Calculated properties

[DFT-LDA] wurtzite GaN with 16.7% Y on the cation sublattice, (0001)-oriented film at -2% epitaxial strain, biaxial, one Ga40Y8N48 special quasirandom structure, uniform switching through the hexagonal layered (h-BN-type) phase (remark: the same calculation in r2SCAN+rVV10 missed its lab check; real films switch at far lower fields): intrinsic coercive field from max. dE/dP along the path, forward switching = 46.5 MV/cm, intrinsic switching field from the maximum slope of the energy path, backward = 44.7 MV/cm
[HSE06 on r2SCAN geometries] a-In–Ga–Zn–O with cation ratio In:Ga:Zn = 1:3:6, Zn atom (bonded to 4 O; 3.75 Å from the defect) at an O vacancy (charge +2; the missing O was bonded to 1 In, 2 Ga and 1 Zn; nearest metals Zn at 2.3 Å, In at 2.6 Å, Ga at 2.8 Å, Ga at 2.9 Å and Ga at 3.1 Å) (remark: such values missed their lab check; a learned potential made the glass): ⁶⁷Zn NMR quadrupolar coupling parameter C_Q = 42.4 MHz
[r2SCAN meta-GGA] InGaZnO4 (amorphous, low density, 4.75 g/cm³), H atom (neighbours Ga at 1.57 Å (which has 3 O), In at 2.28 Å (4 O); nearest O at 2.45 and 2.66 Å) at interstitial H (charge -1; as H on metal; nearest metals Ga at 1.6 Å, In at 2.3 Å, Zn at 2.7 Å, Ga at 3.0 Å and Ga at 3.0 Å) (remark: such values missed their lab check, which had only other elements; a learned potential made the glass; usually not the lowest form at this charge; includes a lasting rearrangement of the glass): ²H C_Q = 0.069 MHz, electric field gradient asymmetry parameter = 0.17
[TASK on r2SCAN geometries] Si3Ge (P-4m2) with a substitutional As concentration of 7.5×10²⁰/cm³ (2.08% of Si lattice sites), ordered alloy, periodic array of neutral dopants, site beside 2 Si and 2 Ge, at the undoped r2SCAN lattice, site symmetry mm2, no spin-orbit coupling (remark: not checked against measurements; another form is close in energy, and other methods may prefer it): n/ND = 1